According to HSE06 on r²SCAN geometries, an O atom (bonded to 1 In, 1 Ga and 2 Zn at 1.91 to 2.24 Å) in amorphous In-Ga-Zn oxide (In:Ga:Zn = 1:3:6) (defect-free, quenched sample 5) (remark: such values missed their lab check; a learned potential made the glass) has a ¹⁷O C_Q of -4.19 MHz.
At the PBE0-D3(BJ)/SMD//B3LYP-D4 level, the aqueous cleavage of the Si-N bond of SiF3-N(CH3)SiH3 (a cluster model of SiCN) by water (3 further explicit waters, in pure water, associative path) (remark: this method missed its lab check; ωB97M-V's Si-N barriers are far below those from measured etch rates) shows a free energy of activation ΔG_act (25 °C, max. rise from reactants or any prior minimum) of 45.2 kJ mol⁻¹ and a base-10 logarithm of the per-bond Eyring rate (s⁻¹) in neat water at 25 °C of 4.9.